## F6InZn (No. 148), (11-20)-oriented surface, 13.2 Å film
DFT (LDA) results
remark: doubtful: it includes the strain energy of another functional's geometry
surface energy per unit area: 0.69 J/m²

## Ti2Ru3Sb2 (R3m), (11-20) surface, 6.5 Å film
SevenNet-0 (machine-learned potential) results
surface energy per unit area: 1.08 J/m²

## AgLaMgPd (No. 160), (11-20)-oriented surface, 7.0 Å film
PET-OMAD-S (machine-learned potential) results
surface energy per unit area: 0.84 J/m²

## Ta5W2 (No. 166), (0001)-oriented surface, 13.0 Å film
DFT (r2SCAN) results
surface energy per unit area: 3.43 J/m²